Computed values

| formula | symmetry | case | theory | largest magnetic moment on any atom after rigid separation by 0.25 Å [μ_B] | largest magnetic moment on any atom after rigid separation by 0.45 Å [μ_B] | largest magnetic moment on any atom after rigid separation by 0.52 Å [μ_B] | largest magnetic moment on any atom after rigid separation by 0.65 Å [μ_B] | largest magnetic moment on any atom after rigid separation by 0.9 Å [μ_B] | largest magnetic moment on any atom after rigid separation by 1.4 Å [μ_B] |
|---|---|---|---|---|---|---|---|---|---|
| Co | P63/mmc | cleavage through a sheet of Ga on Co sites in the (0001) plane, 4.78 Ga per nm² or 1 per 4 primitive cells of the plane, neutral cell, cut between atomic planes 1.98 Å apart | PBEsol | 1.70 | 1.73 | 1.74 | 1.75 | 1.76 | 1.77 |